Relaxed structures from a DFT study of interstitial O near the interface of Al2O3 on Al0.25Ga0.75N(0001)

They can include metastable forms and reference structures, such as a clean host or a free molecule. Learned potentials proposed many of the starting structures, and made any amorphous part.

A periodic cell (Al71Ga56H4N75O80), relaxed in r2SCAN:
286
Lattice="11.4785 0 0 -0.4415 11.47 0 -0.3357 -0.4538 23.5157" pbc="T T T"
N 3.49 0.886 0.016
N 5.572 3.178 0.038
N 8.719 2.399 0.15
N 2.525 3.999 0.121
N 10.945 4.796 0.112
N 7.839 5.496 0.068
N 0.796 10.089 0.061
N 0.353 1.682 0.193
N 4.708 6.291 0.209
N 6.917 8.593 0.184
N 6.533 0.165 0.315
N 1.733 7.082 0.275
N 10.037 7.843 0.322
N 3.945 9.328 0.258
N 9.109 10.921 0.327
Al 5.172 1.458 0.726
Ga 2.179 2.178 0.721
Ga 10.472 3.007 0.744
Ga 7.346 3.72 0.686
Ga 4.317 4.465 0.767
Ga 1.217 5.255 0.8
Ga 9.567 6.001 0.807
Ga 6.536 6.764 0.781
Al 3.483 7.574 0.847
Ga 0.351 8.351 0.848
Ga 2.562 10.623 0.758
Ga 10.952 11.339 0.801
Al 8.281 0.72 0.878
Ga 8.663 9.091 0.896
Al 5.663 9.837 0.859
N 5.17 1.395 2.67
N 2.153 2.17 2.696
N 10.514 2.97 2.699
N 7.395 3.728 2.686
N 4.314 4.491 2.726
N 6.52 6.801 2.737
N 3.396 7.562 2.733
N 5.658 9.895 2.746
N 2.551 10.67 2.72
N 10.948 11.372 2.744
N 8.238 0.685 2.757
N 1.239 5.306 2.753
N 9.609 6.015 2.761
N 0.393 8.307 2.789
N 8.722 9.092 2.812
Al 6.501 0.186 3.337
Al 3.443 0.934 3.333
Ga 0.365 1.699 3.345
Ga 8.734 2.477 3.349
Ga 5.636 3.195 3.318
Ga 2.546 3.977 3.34
Ga 3.868 9.366 3.347
Ga 10.95 4.748 3.37
Ga 7.83 5.504 3.355
Ga 4.749 6.285 3.35
Al 1.682 7.047 3.373
Ga 10.068 7.809 3.376
Ga 6.95 8.582 3.402
Ga 0.808 10.116 3.392
Ga 9.163 10.892 3.385
N 6.522 0.182 5.237
N 3.412 0.899 5.251
N 0.319 1.722 5.303
N 8.788 2.479 5.31
N 5.647 3.217 5.278
N 2.547 3.979 5.294
N 10.934 4.709 5.328
N 7.815 5.548 5.311
N 4.797 6.317 5.308
N 1.67 7.04 5.272
N 10.04 7.843 5.327
N 3.844 9.39 5.301
N 0.832 10.13 5.339
N 9.177 10.84 5.338
N 6.992 8.566 5.353
Ga 8.289 0.679 5.913
Ga 5.181 1.433 5.902
Ga 2.104 2.192 5.938
Al 10.515 2.962 5.931
Ga 7.417 3.736 5.912
Ga 4.323 4.511 5.888
Ga 1.226 5.259 5.943
Ga 9.616 6.029 5.906
Al 6.531 6.811 5.903
Ga 3.434 7.584 5.918
Ga 0.353 8.331 5.933
Al 8.739 9.088 5.924
Ga 5.638 9.873 5.914
Al 2.556 10.636 5.923
Ga -0.084 -0.08 5.953
N 10.521 2.91 7.837
N 4.275 4.502 7.831
N 9.639 6.019 7.846
N 6.536 6.816 7.79
N 8.762 9.099 7.82
N 2.578 10.615 7.825
N -0.048 -0.048 7.911
N 8.295 0.702 7.87
N 5.173 1.452 7.856
N 2.071 2.228 7.916
N 7.447 3.704 7.871
N 1.259 5.233 7.917
N 3.444 7.628 7.874
N 0.36 8.323 7.884
N 5.596 9.886 7.863
Al 8.775 2.444 8.425
Ga 5.626 3.244 8.443
Ga 7.86 5.543 8.434
Ga 4.768 6.301 8.423
Ga 6.971 8.624 8.438
Ga 6.516 0.202 8.507
Ga 3.411 0.928 8.514
Al 0.344 1.69 8.531
Al 2.574 3.973 8.469
Ga 10.919 4.723 8.499
Ga 1.688 7.056 8.505
Ga 10.069 7.799 8.5
Al 3.868 9.388 8.47
Ga 0.82 10.102 8.534
Ga 9.206 10.885 8.492
N 8.821 2.46 10.292
N 4.777 6.281 10.349
N 5.607 3.296 10.394
N 2.64 3.98 10.371
N 7.846 5.559 10.374
N 10.075 7.768 10.447
N 6.947 8.7 10.373
N 3.873 9.432 10.366
N 9.23 10.882 10.438
N 6.483 0.223 10.479
N 3.394 0.902 10.489
N 0.322 1.679 10.482
N 10.889 4.699 10.476
N 1.703 7.036 10.482
N 0.867 10.055 10.504
Ga 7.436 3.736 10.792
Ga 1.244 5.206 10.899
Ga 8.312 0.701 11.047
Al 10.484 2.93 11.037
Al 4.343 4.576 11.016
Ga 6.523 6.854 10.955
Ga 3.506 7.615 10.964
Ga 8.756 9.11 10.996
Al 5.614 9.918 10.994
Ga 5.145 1.538 11.055
Ga 2.097 2.232 11.055
Ga 0.349 8.267 11.138
Al 2.57 10.611 11.116
Ga -0.048 -0.179 11.184
Ga 9.558 6.016 11.166
H 8.415 0.746 12.582
O 7.691 3.206 12.614
O 1.15 5.013 12.736
O 6.604 7.345 12.716
O 5.362 9.915 12.737
O 4.355 4.78 12.79
O 3.845 7.571 12.777
O 9.06 8.976 12.824
O 4.74 2.079 12.869
O 10.515 2.938 12.88
O 6.82 4.38 12.908
O 2.603 10.801 12.916
O 1.888 2.41 12.986
O 9.05 6.132 13
O 0.214 7.896 13.041
O -0.242 10.736 12.996
Al 8.164 7.646 13.549
Al 5.488 3.518 13.733
Al 0.585 3.553 13.673
Al 5.339 8.291 13.691
Al 8.96 2.785 13.816
Al 3.861 6.139 13.801
Al 0.778 6.393 13.791
Al 4.176 10.71 13.836
Al 10.566 9.199 13.943
Al 3.31 2.123 13.997
Al 1.137 11.155 14.203
O -0.379 5.372 14.635
O 8.723 1.252 14.668
O 2.326 6.246 14.694
O 5.518 0.399 14.817
Al 9.316 5.705 14.802
O 6.957 8.543 14.755
O 4.079 3.488 14.921
O 5.08 6.757 14.889
O 4.249 9.292 14.877
O 3.069 0.679 15.028
O 6.676 2.901 15.028
O 9.579 7.596 14.995
O 0.433 0.795 15.088
O 9.045 3.945 15.071
O 0.745 9.649 15.13
O 9.471 10.166 15.138
Al 10.177 0.404 15.321
Al 7.022 1.103 15.412
O 0.863 3.356 15.417
O 7.513 5.835 15.54
Al 7.982 9.53 15.852
Al 6.487 7.211 16.002
Al 7.472 4.114 16.16
Al -0.139 4.742 16.349
Al 4.496 0.753 16.37
O 7.245 11.003 16.401
Al 2.307 6.362 16.469
Al 0.551 1.928 16.579
Al 4.305 3.85 16.642
Al 4.016 9.024 16.567
O 10.317 1.252 16.83
O 9.723 5.694 16.836
O 2.492 8.109 16.763
Al 0.975 9.133 16.79
Al 9.63 7.476 16.92
O 6.141 1.351 17.025
O 0.706 6.125 16.959
O 7.965 8.162 16.991
O 3.794 2.247 17.18
O 5.905 4.403 17.226
O 5.289 7.923 17.216
O 3.241 5.124 17.312
O 10.794 8.784 17.308
O 3.944 10.657 17.305
O -0.228 3.401 17.556
O 8.464 3.691 17.657
Al 7.144 0.291 17.921
O 1.487 1.332 18.034
Al 9.587 2.38 17.965
O 1.56 9.819 18.377
Al 9.061 5.241 18.554
O 8.462 1.103 18.657
Al 3.259 2.229 18.861
O 9.714 7.13 18.878
Al 5.059 7.574 18.944
Al 10.258 9.196 18.991
Al 1.501 -0.084 19.125
Al 5.883 4.539 19.052
O 5.887 10.709 19.086
O 2.094 3.595 19.229
O 8.664 10.02 19.203
Al 4.074 10.566 19.222
O -0.649 10.914 19.205
Al 0.262 3.354 19.341
Al 2.913 5.223 19.263
O 4.643 5.911 19.311
O 3.737 8.727 19.265
O 1.688 6.566 19.38
O 3.39 0.516 19.491
O 10.528 2.064 19.497
O 4.783 3.189 19.542
O 10.627 4.84 19.497
Al 1.939 8.369 19.532
Al 9.826 0.385 19.564
O 7.517 5.12 19.573
Al -0.187 6.57 19.684
Al 7.092 9.605 19.72
O 6.486 8.009 19.803
O 0.116 8.427 19.957
O 1.571 -0.343 21.035
O 6.701 1.987 21.223
O 0.53 3.518 21.224
O 3.033 5.037 21.186
O 3.982 10.524 21.199
O 9.275 0.52 21.292
O 3.389 2.202 21.423
Al 5.218 2.851 21.428
O 5.784 4.675 21.43
O 2.042 8.591 21.352
O 8.919 3.765 21.473
Al 7.579 5.044 21.515
O 10.812 6.285 21.456
O 7.218 9.674 21.493
Al 3.177 0.37 21.553
O 8.008 6.839 21.602
O 4.813 7.553 21.599
O 10.006 9.192 21.614
Al 0.463 9.514 21.629
Al 10.579 4.464 21.709
Al 8.322 2.033 21.767
Al 2.223 3.553 21.755
Al 6.614 7.989 21.752
Al 4.46 5.809 21.858
Al 3.664 8.918 21.909
Al 9.62 7.453 22.009
Al 8.732 10.389 22.025
H 0.013 1.205 22.687
H 6.225 -0.308 22.804
H 1.364 6.651 22.77

A periodic cell (Al71Ga56H4N75O80, charge +2), relaxed in r2SCAN:
286
Lattice="11.4785 0 0 -0.4415 11.47 0 -0.3357 -0.4538 23.5157" pbc="T T T"
N 3.482 0.885 0.022
N 5.569 3.178 0.05
N 2.522 4.002 0.128
N 10.939 4.797 0.112
N 7.834 5.495 0.072
N 0.794 10.092 0.066
N 0.346 1.685 0.196
N 8.711 2.402 0.159
N 4.706 6.292 0.203
N 6.912 8.593 0.189
N 6.526 0.164 0.318
N 1.727 7.083 0.277
N 10.03 7.845 0.332
N 3.939 9.329 0.257
N 9.104 10.923 0.335
Al 5.163 1.455 0.729
Ga 2.172 2.178 0.72
Ga 10.465 3.008 0.745
Ga 7.338 3.723 0.689
Ga 4.311 4.473 0.765
Ga 1.208 5.26 0.8
Ga 9.561 6.004 0.808
Ga 6.531 6.768 0.781
Al 3.478 7.576 0.843
Ga 0.345 8.355 0.849
Ga 2.556 10.623 0.759
Ga 10.947 11.34 0.804
Al 8.271 0.72 0.881
Ga 8.656 9.095 0.9
Al 5.656 9.838 0.859
N 5.163 1.39 2.676
N 2.143 2.166 2.697
N 10.506 2.969 2.702
N 7.389 3.726 2.692
N 4.309 4.49 2.727
N 6.517 6.797 2.739
N 3.393 7.557 2.734
N 5.654 9.889 2.749
N 2.544 10.666 2.723
N 10.941 11.371 2.749
N 8.231 0.681 2.762
N 1.231 5.304 2.753
N 9.604 6.013 2.765
N 0.386 8.306 2.792
N 8.716 9.089 2.819
Al 6.495 0.181 3.341
Al 3.435 0.928 3.335
Ga 5.629 3.185 3.317
Ga 2.538 3.969 3.335
Ga 3.863 9.363 3.345
Ga 0.358 1.695 3.351
Ga 8.729 2.47 3.352
Ga 10.946 4.741 3.376
Ga 7.827 5.499 3.359
Ga 4.747 6.282 3.352
Al 1.677 7.043 3.371
Ga 10.065 7.807 3.379
Ga 6.945 8.578 3.407
Ga 0.802 10.114 3.394
Ga 9.158 10.892 3.39
N 6.515 0.176 5.243
N 3.4 0.895 5.252
N 0.308 1.718 5.309
N 8.779 2.472 5.31
N 5.64 3.208 5.275
N 2.538 3.972 5.287
N 10.926 4.701 5.335
N 7.807 5.541 5.316
N 4.791 6.312 5.314
N 1.659 7.034 5.269
N 10.031 7.837 5.331
N 3.835 9.387 5.298
N 0.821 10.125 5.341
N 9.167 10.838 5.344
N 6.983 8.559 5.362
Ga 8.279 0.678 5.923
Ga 5.168 1.425 5.9
Ga 2.092 2.188 5.94
Al 10.5 2.954 5.943
Ga 7.41 3.726 5.908
Ga 4.312 4.5 5.878
Ga 1.22 5.255 5.943
Ga 9.608 6.025 5.91
Al 6.526 6.806 5.911
Ga 3.419 7.585 5.906
Ga 0.344 8.328 5.931
Al 8.73 9.086 5.925
Ga 5.626 9.869 5.911
Al 2.545 10.633 5.923
Ga 11.383 -0.083 5.957
N 4.266 4.483 7.818
N 6.533 6.804 7.814
N 8.751 9.096 7.826
N 2.566 10.606 7.825
N -0.06 -0.054 7.916
N 8.284 0.701 7.884
N 5.159 1.441 7.851
N 2.056 2.223 7.917
N 10.498 2.899 7.853
N 7.44 3.688 7.864
N 1.256 5.225 7.918
N 9.628 6.009 7.854
N 3.425 7.626 7.859
N 0.349 8.313 7.881
N 5.583 9.877 7.866
Ga 5.627 3.229 8.432
Ga 7.859 5.501 8.432
Ga 4.731 6.286 8.374
Ga 6.964 8.634 8.424
Ga 6.502 0.195 8.504
Ga 3.394 0.921 8.509
Al 0.332 1.686 8.537
Al 8.754 2.44 8.462
Al 2.568 3.961 8.472
Ga 10.918 4.709 8.491
Ga 1.676 7.05 8.503
Ga 10.061 7.793 8.492
Al 3.853 9.379 8.469
Ga 0.807 10.093 8.53
Ga 9.195 10.885 8.497
N 8.782 2.459 10.348
N 4.741 6.268 10.302
N 5.605 3.271 10.37
N 2.649 3.975 10.383
N 7.832 5.52 10.399
N 10.067 7.761 10.441
N 6.932 8.701 10.392
N 3.855 9.416 10.369
N 9.214 10.878 10.444
N 6.461 0.206 10.47
N 3.368 0.892 10.48
N 0.304 1.682 10.488
N 10.89 4.687 10.462
N 1.698 7.029 10.484
N 0.846 10.044 10.495
Ga 6.496 6.84 10.736
Ga 7.406 3.696 10.915
Ga 1.242 5.198 10.894
Ga 5.12 1.517 11.032
Al 10.463 2.927 11.05
Al 4.372 4.55 10.973
Ga 3.494 7.606 10.969
Ga 8.764 9.106 11.002
Al 5.577 9.924 11.008
Ga 8.282 0.68 11.07
Ga 2.083 2.228 11.068
Ga 9.576 6 11.121
Ga 0.345 8.259 11.141
Al 2.546 10.602 11.106
Ga -0.057 -0.172 11.166
H 8.322 0.662 12.606
O 6.608 7.363 12.586
O 7.342 3.352 12.745
O 4.717 4.761 12.729
O 1.164 5.009 12.726
O 3.931 7.489 12.773
O 9.105 8.97 12.828
O 5.313 9.923 12.757
O 4.736 2.024 12.856
O 10.412 2.987 12.876
O 2.576 10.781 12.895
O 1.87 2.436 12.989
O 9.155 6.128 12.991
O -0.232 10.773 12.978
O 0.234 7.894 13.055
O 6.961 6.28 13.449
Al 5.699 3.393 13.623
Al 8.768 2.856 13.749
Al 0.516 3.58 13.682
Al 8.296 7.664 13.654
Al 3.987 6.023 13.79
Al 0.829 6.384 13.797
Al 5.237 8.388 13.778
Al 10.639 9.272 13.924
Al 4.123 10.815 13.864
Al 3.318 2.2 13.989
Al 1.159 11.186 14.177
O 8.705 1.288 14.622
O -0.354 5.334 14.615
O 2.421 6.205 14.646
O 6.974 8.566 14.716
O 5.576 0.413 14.839
O 4.14 3.579 14.838
Al 9.353 5.671 14.926
O 5.128 6.815 14.889
O 4.202 9.365 14.908
O 3.146 0.675 14.954
O 9.562 7.553 15.023
O 0.463 0.814 15.07
O 6.673 2.917 15.09
O 8.989 3.95 15.064
O 0.741 9.668 15.105
O 9.49 10.2 15.102
Al 10.185 0.46 15.263
Al 7.067 1.104 15.45
O 0.9 3.361 15.413
O 7.535 5.83 15.759
Al 8.007 9.578 15.834
Al 6.54 7.261 16.054
Al 7.461 4.098 16.247
Al 4.551 0.776 16.377
Al -0.056 4.745 16.36
Al 2.374 6.384 16.422
O 7.283 11.035 16.418
Al 0.572 1.937 16.57
Al 4.33 3.869 16.593
Al 4.014 9.072 16.61
O 2.511 8.131 16.729
O 10.326 1.291 16.786
O 9.799 5.682 16.836
Al 0.974 9.124 16.767
O 0.757 6.185 16.858
Al 9.628 7.472 16.961
O 7.977 8.219 16.979
O 6.176 1.367 17.058
O 3.805 2.268 17.121
O 5.295 7.95 17.216
O 5.9 4.372 17.266
O 3.264 5.135 17.286
O 10.79 8.79 17.296
O 3.962 10.7 17.328
O -0.181 3.415 17.564
O 8.501 3.693 17.689
Al 7.174 0.304 17.953
O 1.53 1.331 18.004
Al 9.626 2.383 17.968
O 1.555 9.815 18.355
Al 9.071 5.235 18.57
O 8.498 1.116 18.671
Al 3.249 2.231 18.805
O 9.703 7.108 18.862
Al 5.058 7.583 18.952
Al 10.283 9.243 18.974
Al 1.526 -0.078 19.11
Al 5.87 4.537 19.074
O 5.909 10.716 19.102
O 2.104 3.601 19.213
O 3.737 8.745 19.248
O 8.684 10.029 19.222
Al 4.095 10.589 19.247
O -0.63 10.944 19.182
Al 2.91 5.233 19.251
O 4.634 5.921 19.313
Al 0.281 3.37 19.353
O 1.671 6.571 19.354
O 3.394 0.533 19.492
O 10.568 2.067 19.495
O 4.772 3.175 19.542
O 10.636 4.843 19.512
Al 1.935 8.376 19.52
Al 9.85 0.402 19.586
O 7.514 5.119 19.578
Al -0.195 6.583 19.701
Al 7.11 9.603 19.726
O 6.493 8.01 19.8
O 0.104 8.436 19.948
O 1.574 -0.345 21.027
O 6.689 1.98 21.242
O 0.538 3.53 21.23
O 3.025 5.047 21.181
O 3.981 10.532 21.202
O 9.285 0.532 21.307
O 2.038 8.589 21.341
Al 5.199 2.847 21.406
O 5.777 4.671 21.419
O 3.389 2.207 21.45
O 8.916 3.764 21.474
Al 7.575 5.046 21.505
O 10.807 6.296 21.463
O 7.224 9.673 21.5
Al 3.171 0.379 21.554
O 8.005 6.839 21.609
O 4.811 7.561 21.593
O 10.013 9.199 21.629
Al 0.463 9.519 21.63
Al 10.577 4.469 21.701
Al 8.318 2.037 21.773
Al 2.228 3.56 21.758
Al 4.455 5.814 21.846
Al 6.613 7.991 21.753
Al 3.658 8.922 21.907
Al 9.614 7.463 22.017
Al 8.735 10.394 22.03
H 0.004 1.209 22.689
H 6.217 -0.306 22.807
H 1.357 6.652 22.771

A periodic cell (Al71Ga56H4N75O80), relaxed in r2SCAN:
286
Lattice="11.4785 0 0 -0.4415 11.47 0 -0.3357 -0.4538 23.5157" pbc="T T T"
N 3.487 0.891 0.014
N 5.575 3.18 0.035
N 8.717 2.399 0.15
N 2.528 4.005 0.12
N 10.944 4.796 0.112
N 7.84 5.497 0.064
N 0.8 10.091 0.065
N 0.351 1.683 0.195
N 4.708 6.293 0.205
N 6.917 8.596 0.186
N 6.531 0.163 0.316
N 1.73 7.082 0.278
N 10.035 7.847 0.333
N 3.944 9.328 0.255
N 9.112 10.925 0.334
Al 5.17 1.459 0.724
Ga 2.175 2.182 0.718
Ga 10.469 3.006 0.746
Ga 7.345 3.721 0.686
Ga 4.319 4.465 0.766
Ga 1.214 5.255 0.803
Ga 9.565 6.001 0.81
Ga 6.536 6.764 0.781
Al 3.48 7.573 0.846
Ga 2.562 10.624 0.758
Ga 10.954 11.339 0.809
Al 8.277 0.72 0.881
Ga 0.35 8.353 0.854
Ga 8.661 9.096 0.903
Al 5.66 9.835 0.861
N 5.158 1.385 2.668
N 2.138 2.162 2.693
N 10.501 2.963 2.699
N 7.385 3.72 2.684
N 4.302 4.483 2.725
N 6.509 6.792 2.735
N 3.383 7.552 2.732
N 5.648 9.884 2.747
N 2.539 10.661 2.719
N 8.226 0.676 2.759
N 1.224 5.298 2.754
N 9.597 6.008 2.764
N 0.38 8.3 2.794
N 8.709 9.085 2.818
N 10.935 11.363 2.751
Al 6.488 0.175 3.339
Al 3.429 0.924 3.33
Ga 0.35 1.691 3.349
Ga 5.625 3.184 3.314
Ga 2.532 3.968 3.336
Ga 3.856 9.357 3.345
Ga 8.721 2.467 3.35
Ga 10.935 4.738 3.375
Ga 7.816 5.494 3.358
Ga 4.738 6.276 3.35
Al 1.667 7.037 3.372
Ga 10.053 7.801 3.382
Ga 6.937 8.571 3.407
Ga 0.795 10.108 3.396
Ga 9.149 10.883 3.394
N 6.503 0.16 5.239
N 3.386 0.88 5.245
N 0.289 1.705 5.306
N 8.765 2.46 5.308
N 5.627 3.196 5.271
N 2.52 3.96 5.287
N 10.907 4.69 5.334
N 7.79 5.529 5.313
N 4.775 6.299 5.308
N 1.643 7.023 5.268
N 10.013 7.827 5.334
N 3.823 9.374 5.296
N 0.806 10.112 5.341
N 9.152 10.819 5.348
N 6.97 8.543 5.358
Ga 8.267 0.664 5.923
Ga 5.156 1.411 5.894
Ga 2.075 2.172 5.931
Al 10.484 2.942 5.943
Ga 7.396 3.714 5.91
Ga 4.298 4.485 5.875
Ga 1.2 5.241 5.941
Ga 9.589 6.012 5.913
Al 6.508 6.789 5.913
Ga 3.407 7.568 5.907
Ga 0.326 8.313 5.936
Al 8.71 9.068 5.939
Ga 5.617 9.849 5.917
Al 2.532 10.617 5.92
Ga 11.368 -0.098 5.959
N 5.139 1.417 7.843
N 4.24 4.46 7.812
N 6.503 6.778 7.805
N 8.718 9.07 7.84
N 2.543 10.586 7.819
N -0.086 -0.075 7.918
N 8.266 0.682 7.88
N 2.028 2.197 7.904
N 10.475 2.885 7.855
N 7.417 3.671 7.864
N 1.224 5.21 7.914
N 9.6 5.995 7.853
N 3.405 7.609 7.857
N 0.321 8.297 7.885
N 5.569 9.847 7.866
Ga 5.603 3.208 8.427
Al 2.535 3.939 8.45
Ga 7.828 5.492 8.449
Ga 4.712 6.265 8.389
Ga 6.484 0.167 8.495
Ga 3.371 0.901 8.499
Al 0.303 1.665 8.538
Al 8.728 2.422 8.463
Ga 10.881 4.7 8.502
Ga 1.655 7.035 8.501
Ga 10.034 7.772 8.512
Ga 6.931 8.584 8.469
Al 3.835 9.362 8.466
Ga 0.784 10.075 8.535
Ga 9.168 10.859 8.505
N 8.755 2.433 10.347
N 2.592 3.934 10.345
N 4.684 6.223 10.303
N 6.447 0.171 10.449
N 5.571 3.235 10.366
N 7.812 5.492 10.391
N 6.888 8.621 10.43
N 3.833 9.406 10.36
N 3.341 0.869 10.465
N 0.269 1.655 10.49
N 10.844 4.679 10.473
N 1.672 7.012 10.476
N 10.038 7.738 10.462
N 0.822 10.024 10.501
N 9.182 10.847 10.451
Ga 7.377 3.68 10.906
Ga 1.208 5.178 10.869
Ga 6.439 6.741 10.906
Ga 5.104 1.47 11.013
Al 10.432 2.911 11.048
Al 4.301 4.495 10.952
Ga 3.474 7.593 10.961
Ga 8.72 9.072 11.019
Al 5.559 9.892 11.017
Ga 8.255 0.655 11.075
Ga 2.05 2.199 11.056
Ga 0.321 8.234 11.149
Al 2.526 10.583 11.106
Ga -0.089 -0.206 11.185
Ga 9.515 5.995 11.184
H 8.278 0.642 12.61
O 7.309 3.306 12.731
O 4.492 4.536 12.731
O 1.157 4.976 12.69
O 6.138 6.108 12.749
O 3.935 7.582 12.751
O 9.099 8.995 12.843
O 5.305 10.012 12.761
O 4.748 1.871 12.87
O 10.391 2.976 12.874
O 6.635 7.514 12.857
O 2.555 10.792 12.888
O 1.861 2.408 12.982
O 8.994 6.159 13.026
O -0.25 10.748 13.003
O 0.263 7.869 13.053
Al 5.68 3.292 13.624
Al 0.507 3.579 13.66
Al 4.205 6.08 13.672
Al 8.266 7.714 13.684
Al 8.739 2.858 13.762
Al 0.924 6.364 13.77
Al 5.247 8.473 13.794
Al 4.122 10.918 13.862
Al 3.31 2.165 13.973
Al 10.629 9.216 13.965
Al 1.164 11.144 14.172
O 2.545 6.164 14.55
O 8.738 1.288 14.634
O -0.324 5.343 14.564
Al 9.385 5.712 14.794
O 7.003 8.683 14.817
O 5.627 0.435 14.893
O 3.187 0.641 14.949
O 4.22 3.423 14.881
O 4.196 9.456 14.901
O 9.031 3.989 15.039
O 5.095 6.931 14.96
O 9.641 7.618 15.004
O 0.509 0.8 15.092
O 6.757 2.925 15.078
O 0.763 9.633 15.11
O 9.521 10.217 15.155
Al 10.225 0.472 15.263
O 0.903 3.361 15.39
Al 7.115 1.123 15.496
O 7.55 5.92 15.56
Al 8.048 9.623 15.922
Al 6.541 7.319 16.036
Al 7.518 4.181 16.176
Al -0.037 4.781 16.315
Al 2.476 6.381 16.313
Al 4.585 0.791 16.394
O 7.33 11.085 16.497
Al 0.598 1.957 16.567
Al 4.373 3.849 16.597
Al 4.06 9.098 16.585
O 0.833 6.221 16.729
O 2.582 8.123 16.719
O 10.349 1.33 16.78
O 9.821 5.713 16.811
Al 1.023 9.078 16.759
Al 9.678 7.488 16.921
O 8.035 8.215 17.014
O 6.198 1.416 17.095
O 3.823 2.264 17.157
O 5.951 4.429 17.223
O 3.295 5.125 17.259
O 5.356 8.032 17.255
O 10.838 8.785 17.308
O 3.997 10.714 17.352
O -0.146 3.46 17.55
O 8.526 3.739 17.655
Al 7.186 0.362 18.006
O 1.541 1.343 18.01
Al 9.65 2.425 17.958
O 1.584 9.807 18.349
Al 9.102 5.27 18.557
O 8.525 1.17 18.697
Al 3.276 2.245 18.835
O 9.737 7.123 18.867
Al 5.902 4.561 19.046
Al 5.08 7.609 18.957
Al 10.298 9.241 18.971
Al 1.547 -0.08 19.096
O 5.93 10.749 19.139
O 2.129 3.621 19.207
Al 2.933 5.252 19.216
O 8.703 10.05 19.219
O -0.61 10.948 19.17
Al 0.31 3.398 19.339
O 4.658 5.939 19.282
O 1.675 6.579 19.332
O 3.755 8.754 19.284
Al 4.114 10.595 19.254
O 3.408 0.535 19.5
O 10.607 2.09 19.48
O 4.805 3.202 19.53
O 10.657 4.862 19.505
Al 1.954 8.382 19.522
Al 9.884 0.427 19.58
O 7.54 5.137 19.57
Al -0.18 6.597 19.716
Al 7.132 9.618 19.731
O 6.513 8.027 19.816
O 0.124 8.45 19.96
O 1.587 -0.347 21.022
O 6.713 1.993 21.215
O 0.559 3.553 21.22
O 3.044 5.065 21.165
O 3.993 10.54 21.214
O 9.318 0.543 21.302
O 2.052 8.584 21.347
O 3.403 2.22 21.424
Al 5.229 2.861 21.413
O 5.793 4.689 21.417
O 8.933 3.771 21.467
Al 7.591 5.053 21.509
O 10.82 6.302 21.471
O 7.245 9.685 21.504
Al 3.18 0.386 21.554
O 8.02 6.848 21.608
O 4.827 7.563 21.594
O 10.023 9.203 21.628
Al 0.477 9.519 21.632
Al 10.592 4.472 21.711
Al 8.331 2.043 21.769
Al 2.247 3.579 21.754
Al 6.628 8.001 21.758
Al 4.468 5.82 21.856
Al 3.671 8.923 21.907
Al 9.625 7.469 22.024
Al 8.755 10.406 22.031
H 0.008 1.204 22.689
H 6.223 -0.311 22.806
H 1.359 6.651 22.773
